DFT results

We ran HSE06+D3(BJ) on Ba2AsPS6 [#146] and found that its electron effective mass m* is 0.31 mₑ.